DFT results

compound  system  functional  remark  ¹⁷O quadrupole coupling constant (C_Q) [MHz]
a-InGaZnO₄ cooled at a rate of 3 × 10¹² K/s  O atom (bonded to 1 In, 1 Ga and 1 Zn; to 2 Ga and 1 Zn without the defect; 3.03 Å from the defect) at an O vacancy (charge 0; the missing O was bonded to 1 In, 1 Ga and 1 Zn; nearest metals In at 1.7 Å, Zn at 2.0 Å, Ga at 2.1 Å, Zn at 2.8 Å and Ga at 3.1 Å)  LAK on r²SCAN geometries  such values missed their lab check; a learned potential made the glass; it may ionize in a larger cell  5.27